Calculated properties

## W-for-Al substitution at the Σ3 (112)[1-10] STGB of L1_2 Al3Sc, one solute atom per 1.64 nm²
DFT (PBEsol) results
remark: not checked against measurements; the solute relaxes over 1 Å off that site
segregation energy from a substitutional site in bulk Al3Sc (negative if bound) (most stable site): -0.50 eV